Computed values

| crystal | case | method | remark | result |
|---|---|---|---|---|
| dissociation of adsorbed N₂H₄ into 2 adsorbed NH₂ on Ir(211) with 1.8 preadsorbed CH₂CHCH₂ per nm² | 1.09 nm² cell | harmonic transition-state theory on optB88-vdW//rev-vdW-DF2 | the same calculation in rev-vdW-DF2 missed its lab check on clean surfaces' barriers | log10 of the forward rate constant in s⁻¹ (200 °C) 12.0; log10 of the forward rate constant in s⁻¹ (300 °C) 12.3; log10 of the forward rate constant in s⁻¹ (400 °C) 12.5; log10 of the backward rate constant in s⁻¹ (300 °C, per site at unit coverages) -10.7 |
| Ti(CH₃CH(CH₃)O)4* -> Ti(CH₃CH(CH₃)O)3* + CH₃CH(CH₃)O* on Si-terminated C54-TiSi₂(111) with 4.4×10¹⁴ I cm⁻² preadsorbed | 1.82 nm² cell | harmonic transition-state theory on rev-vdW-DF2 | this method missed its lab check on clean surfaces' barriers; the surface itself rearranges; the layer rearranges into a higher form than its reference, and a lower one may exist; only an estimate, as no saddle converged; may be too fast, as any rise to the separated fragments isn't counted | log10 of the forward rate constant in s⁻¹ (200 °C) 1.1; log10 of the forward rate constant in s⁻¹ (300 °C) 2.5; log10 of the forward rate constant in s⁻¹ (400 °C) 3.4 |
| reaction Al(C2H5)(acac)* → Al(C2H5)* + acac* on Al/Cu-terminated θ-CuAl2(101) | acac: acetylacetonate | harmonic transition-state theory on optB88-vdW//rev-vdW-DF2 | the same calculation in rev-vdW-DF2 missed its lab check on barriers | log10 of the forward rate constant in s⁻¹ (200 °C) -0.2; log10 of the forward rate constant in s⁻¹ (300 °C) 2.5; log10 of the forward rate constant in s⁻¹ (400 °C) 4.4; log10 of the backward rate constant in s⁻¹ (300 °C, per site at unit coverages) 8.1 |
| CH₂C(C)C(C)CH₂* → CH₂C(C)CC* + CH₂* on Al/Ru-terminated RuAl(110) | - | harmonic transition-state theory on rev-vdW-DF2 | this method missed its lab check on barriers | log10 of the forward rate constant in s⁻¹ (200 °C) -0.4; log10 of the forward rate constant in s⁻¹ (300 °C) 2.0; log10 of the forward rate constant in s⁻¹ (400 °C) 3.8; log10 of the backward rate constant in s⁻¹ (300 °C, per site at unit coverages) 4.7 |
| HCl* → Cl* + H* on Si-terminated TaSi₂(101̄2) with 5.2 Cl/nm² preadsorbed | 1.53 nm² cell | harmonic transition-state theory on RPBE//rev-vdW-DF2 | - | log10 of the forward rate constant in s⁻¹ (200 °C) 8.7; log10 of the forward rate constant in s⁻¹ (300 °C) 9.4; log10 of the forward rate constant in s⁻¹ (400 °C) 9.8; log10 of the backward rate constant in s⁻¹ (300 °C, per site at unit coverages) -0.2 |
| reaction HfBr4* + Si* → HfBr3* + SiBr* on Si-terminated HfSi(210) (axes b < c < a) | - | harmonic transition-state theory on rev-vdW-DF2 | this method missed its lab check on barriers | log10 of the forward rate constant in s⁻¹ (200 °C, per site at unit coverages) -1.4; log10 of the forward rate constant in s⁻¹ (300 °C, per site at unit coverages) 1.0; log10 of the forward rate constant in s⁻¹ (400 °C, per site at unit coverages) 2.7; log10 of the backward rate constant in s⁻¹ (300 °C, per site at unit coverages) 3.8 |
| CH₃NH_ads → CH₂NH_ads + H_ads on aluminum-terminated Ni₂Al₃(101̄1) | - | harmonic transition-state theory on RPBE//rev-vdW-DF2 | the barrier may be too low, as DFT didn't follow the whole path | log10 of the forward rate constant in s⁻¹ (200 °C) -0.4; log10 of the forward rate constant in s⁻¹ (300 °C) 1.9; log10 of the forward rate constant in s⁻¹ (400 °C) 3.6; log10 of the backward rate constant in s⁻¹ (300 °C, per site at unit coverages) 2.4 |
| MoOF₄(a) → MoOF₃(a) + F(a) on the Mo(321) facet | - | harmonic transition-state theory on rev-vdW-DF2 | this method missed its lab check on barriers; it probably has a faster way to split; no saddle, as the path falls straight to the products; further bonds break past the saddle | log10 of the forward rate constant in s⁻¹ (200 °C) 12.7; log10 of the forward rate constant in s⁻¹ (300 °C) 12.8; log10 of the forward rate constant in s⁻¹ (400 °C) 12.8; log10 of the backward rate constant in s⁻¹ (300 °C, per site at unit coverages) -0.4; log10 of the reaction probability per collision from the gas (300 °C) 0.0 |
| the reaction AlClF2* → AlClF* + F* on Al-terminated NiAl(100) | - | harmonic transition-state theory on rev-vdW-DF2 | this method missed its lab check on barriers | log10 of the forward rate constant in s⁻¹ (200 °C) 8.6; log10 of the forward rate constant in s⁻¹ (300 °C) 9.4; log10 of the forward rate constant in s⁻¹ (400 °C) 9.9; log10 of the backward rate constant in s⁻¹ (300 °C, per site at unit coverages) 9.3; log10 of the reaction probability per collision from the gas (300 °C) 0.0 |
| reaction Ru(acac)2(CO)2* + O* → Ru(CH3C(O)CHC(CH2)O)(acac)(CO)2* + OH* on Ru(10-15) | acac: acetylacetonate | harmonic transition-state theory on rev-vdW-DF2 | this method missed its lab check on barriers; a lower path, on which other bonds change too, may exist; the barrier may be far too high, as the path may not begin at the reactant's lowest pose | log10 of the forward rate constant in s⁻¹ (200 °C, per site at unit coverages) -2.6; log10 of the forward rate constant in s⁻¹ (300 °C, per site at unit coverages) 0.0; log10 of the forward rate constant in s⁻¹ (400 °C, per site at unit coverages) 1.9 |
| NiSi(111) surface reaction SiH₃N(C(CH₃)(NCH(CH₃)₂))(CH(CH₃)₂) → SiH₂N(C(CH₃)(NCH(CH₃)₂))(CH(CH₃)₂) + H (Ni/Si termination, all species adsorbed) | - | harmonic transition-state theory on optB88-vdW//rev-vdW-DF2 | the same calculation in rev-vdW-DF2 missed its lab check on barriers; a lower, chelated state may have been missed | log10 of the forward rate constant in s⁻¹ (200 °C) 9.6; log10 of the forward rate constant in s⁻¹ (300 °C) 10.1; log10 of the forward rate constant in s⁻¹ (400 °C) 10.5 |
| RhCl(PF₃)₂* dissociation into RhCl(PF₃)* and PF₃* on Cl-precovered Rh(211) (5.6 Cl/nm²) | 1.78 nm² cell | harmonic transition-state theory on rev-vdW-DF2 | this method missed its lab check on clean surfaces' barriers; a bond is so stretched that an adsorbate may be little more than its pieces; an adsorbed state may be short-lived; it may split as it lands; may be too fast, as any rise to the separated fragments isn't counted | log10 of the forward rate constant in s⁻¹ (200 °C) 11.6; log10 of the forward rate constant in s⁻¹ (300 °C) 11.7; log10 of the forward rate constant in s⁻¹ (400 °C) 11.7 |
| the reaction SiH3N(CH3)2* → SiH2N(CH3)2* + H* on Ni-terminated δ-Ni2Si(100) (axes b < a < c) precovered with 2.9 CH2CHCH2 per nm² | 1.05 nm² cell | harmonic transition-state theory on optB88-vdW//rev-vdW-DF2 | the same calculation in rev-vdW-DF2 missed its lab check on clean surfaces' barriers; the layer rearranges into a higher form than its reference, and a lower one may exist; it may split as it lands; may be too fast, as any rise to the separated fragments isn't counted | log10 of the forward rate constant in s⁻¹ (200 °C) 13.0; log10 of the forward rate constant in s⁻¹ (300 °C) 13.1; log10 of the forward rate constant in s⁻¹ (400 °C) 13.1 |
| reaction Hf(N(CH3)2)3(NH2)(Cp)* → Hf(N(CH3)2)3Cp(NH)* + H* on Hf/N-terminated HfN(100) | - | harmonic transition-state theory on rev-vdW-DF2 | this method missed its lab check on barriers; only an estimate, as no saddle converged | log10 of the forward rate constant in s⁻¹ (200 °C) 2.7; log10 of the forward rate constant in s⁻¹ (300 °C) 4.5; log10 of the forward rate constant in s⁻¹ (400 °C) 5.7; log10 of the backward rate constant in s⁻¹ (300 °C, per site at unit coverages) -3.9 |
| Al(CH₃CH(CH₂)CH₃)Br* → AlBr* + CH₃CH(CH₂)CH₃* on the Al-terminated D0_23-ZrAl₃(110) surface | - | harmonic transition-state theory on RPBE//rev-vdW-DF2 | - | log10 of the forward rate constant in s⁻¹ (200 °C) 7.1; log10 of the forward rate constant in s⁻¹ (300 °C) 8.0; log10 of the forward rate constant in s⁻¹ (400 °C) 8.6; log10 of the backward rate constant in s⁻¹ (300 °C, per site at unit coverages) 10.4 |
| reaction Co(acac)2* → Co(acac)* + acac* on Co/Si-terminated CoSi(100) precovered with 1.9 acac per nm² | 1.56 nm² cell, acac: acetylacetonate | harmonic transition-state theory on optB88-vdW//rev-vdW-DF2 | the same calculation in rev-vdW-DF2 missed its lab check on clean surfaces' barriers; a lower path may have been missed; only an estimate, as no saddle converged; may be too fast, as any rise to the separated fragments isn't counted | log10 of the forward rate constant in s⁻¹ (200 °C) -13.3; log10 of the forward rate constant in s⁻¹ (300 °C) -8.9; log10 of the forward rate constant in s⁻¹ (400 °C) -5.8; log10 of the reaction probability per collision from the gas (300 °C, if the layer doesn't block it) -17.0 |
| reaction Co(acac)2* → Co(CH3C(O)CHC(CH2)O)(acac)* + H* on Si-terminated CoSi2(111) precovered with 8.1 H per nm² | 1.49 nm² cell, acac: acetylacetonate | harmonic transition-state theory on optB88-vdW//rev-vdW-DF2 | the same calculation in rev-vdW-DF2 missed its lab check on clean surfaces' barriers; the layer has a lower arrangement that the search missed; may be too fast, as any rise to the separated fragments isn't counted | log10 of the forward rate constant in s⁻¹ (200 °C) 9.3; log10 of the forward rate constant in s⁻¹ (300 °C) 10.2; log10 of the forward rate constant in s⁻¹ (400 °C) 10.8; log10 of the reaction probability per collision from the gas (300 °C, if the layer doesn't block it) 0.0 |
| cyclo[CH(SiH₂)CHCHCHCH]* -> cyclo[CH(SiH)CHCHCHCH]* + H* on Si-terminated Mo₅Si₃(110) | - | harmonic transition-state theory on RPBE//rev-vdW-DF2 | - | log10 of the forward rate constant in s⁻¹ (200 °C) 8.0; log10 of the forward rate constant in s⁻¹ (300 °C) 8.9; log10 of the forward rate constant in s⁻¹ (400 °C) 9.5; log10 of the backward rate constant in s⁻¹ (300 °C, per site at unit coverages) 7.4 |
| reaction Ti(N(CH3)2)2Cl2* → Ti(N(CH3)2)2Cl* + Cl* on Al-terminated Al3Ti(110) precovered with 2.9 CH3CH(CH2)CH3 per nm² | 1.4 nm² cell | harmonic transition-state theory on RPBE//rev-vdW-DF2 | the layer rearranges into a higher form than its reference, and a lower one may exist; the barrier may be too high, as the path starts above the reactants' lowest state; the search may have missed a lower arrangement of the layer; may be too fast, as any rise to the separated fragments isn't counted; the reactant is unbound in this method, so this means little | log10 of the forward rate constant in s⁻¹ (200 °C) 11.3; log10 of the forward rate constant in s⁻¹ (300 °C) 11.8; log10 of the forward rate constant in s⁻¹ (400 °C) 12.2 |
| the reaction PFO* → PO* + F* on Co(0001) | - | harmonic transition-state theory on RPBE//rev-vdW-DF2 | - | log10 of the forward rate constant in s⁻¹ (200 °C) 5.9; log10 of the forward rate constant in s⁻¹ (300 °C) 7.3; log10 of the forward rate constant in s⁻¹ (400 °C) 8.2; log10 of the backward rate constant in s⁻¹ (300 °C, per site at unit coverages) 6.4 |
| the reaction SiH2I2* → SiH2I* + I* on Si-terminated NiSi2(111) precovered with 6.1 I per nm² | 1.15 nm² cell | harmonic transition-state theory on r2SCAN+rVV10//rev-vdW-DF2 | the same calculation in rev-vdW-DF2 missed its lab check on clean surfaces' barriers | log10 of the forward rate constant in s⁻¹ (200 °C) 4.4; log10 of the forward rate constant in s⁻¹ (300 °C) 5.8; log10 of the forward rate constant in s⁻¹ (400 °C) 6.7; log10 of the backward rate constant in s⁻¹ (300 °C, per site at unit coverages) 5.5; log10 of the reaction probability per collision from the gas (300 °C, if the layer doesn't block it) -5.8 |
| reaction TaCp2(NH)* → TaCp(NH)* + (Cp)* on N-terminated ε-TaN(10-11) | - | harmonic transition-state theory on rev-vdW-DF2 | this method missed its lab check on barriers; the barrier may be far too high, as the path may not begin at the reactant's lowest pose; an earlier saddle may be higher | log10 of the forward rate constant in s⁻¹ (200 °C) 6.3; log10 of the forward rate constant in s⁻¹ (300 °C) 7.8; log10 of the forward rate constant in s⁻¹ (400 °C) 8.8; log10 of the backward rate constant in s⁻¹ (300 °C, per site at unit coverages) 0.7 |